First-principles data

PBEsol predicts that Ti5Si3 in P63/mcm, hexagonal (Mn5Si3-type structure, in tension along [10-10], other stresses relaxed) has a true stress σ at a tensile strain of 1% of 2.41 GPa, a true stress σ at a tensile strain of 2.5% of 5.87 GPa, a true stress σ at a tensile strain of 5% of 11.1 GPa, a true stress σ at a tensile strain of 7.5% of 15.9 GPa, a true stress σ at a tensile strain of 10% of 19.8 GPa and a true stress σ at a tensile strain of 12.5% of 23.0 GPa.
PBEsol predicts that NiSi2 in Fm-3m, cubic (fluorite-type structure, in tension along [100], other stresses relaxed) (remark: past the first instability in r2SCAN) has a true stress σ at a tensile strain of 40% of 27.6 GPa, a true stress σ at a tensile strain of 42.5% of 28.3 GPa, a true stress σ at a tensile strain of 45% of 29.1 GPa, a true stress σ at a tensile strain of 47.5% of 29.8 GPa, a true stress σ at a tensile strain of 50% of 30.5 GPa and a true stress σ at a tensile strain of 52.5% of 31.2 GPa.